{"formula": "Co thermal ALD on the Co(0001) surface with sequential Co(Me-amd)2, O2 and NH3 pulses", "case": "doses: 10 Pa for 2 s then 100 Pa for 10 s then 100 Pa for 10 s, with 5 s purges, Me-amd: N,N'-dimethylacetamidinate", "xc": "a mean-field microkinetic model on RPBE//rev-vdW-DF2 (worse than guessing on published processes)", "remark": "this model missed its lab check; the model has no sink for the precursor's carbon, so any that stays limits growth; saturation is unsure, as dense layers rebuild the surface; no growth of Co, with solid Co3O4 favoured; that may be false, as this functional puts deposition too far uphill", "net Co growth per cycle at 100 °C [atoms/nm²]": 0.00, "net Co growth per cycle at 200 °C [atoms/nm²]": 0.00, "net Co growth per cycle at 300 °C [atoms/nm²]": 0.00, "net Co growth per cycle at 400 °C [atoms/nm²]": 0.00}
{"formula": "thermal ALD of CoSi2 on Si-terminated CoSi2(111) from Co(CO)3(NO), then Si2Cl6, then H2", "case": "doses: 10 Pa for 2 s then 100 Pa for 10 s then 100 Pa for 10 s, with 5 s purges", "xc": "a mean-field microkinetic model on optB88-vdW//rev-vdW-DF2 (worse than guessing on published processes)", "remark": "this model missed its lab check; the model has no sink for the precursor's carbon, so any that stays limits growth; saturation is unsure, as dense layers rebuild the surface; no growth of CoSi2, with solid SiO2 favoured; that may be false, as this functional puts deposition too far uphill; not yet steady", "net Co growth per cycle at 300 °C [atoms/nm²]": 0.030, "net Si growth per cycle at 300 °C [atoms/nm²]": 0.063}